First-principles data

| Formula | Space group | Case | Method | Remark | Isotropic ¹⁷⁷Hf hyperfine coupling a [MHz] | Axial ¹⁷⁷Hf hyperfine coupling b (A∥ = a + 2b) [MHz] |
|---|---|---|---|---|---|---|
| monoclinic hafnium dioxide | P2_1/c | Cu at an interstitial site (Cu_i), charge +2, spin 1/2, about Ci symmetry, nucleus: Hf with 7 O at 2.03 to 2.25 Å, 3.78 Å from the atom with the most spin, mean of 2 alike | r2SCAN on HSE06 geometries | hardly checked against measurements for such a metal; the isotropic part lacks core polarization | 1.14 | 0.66 |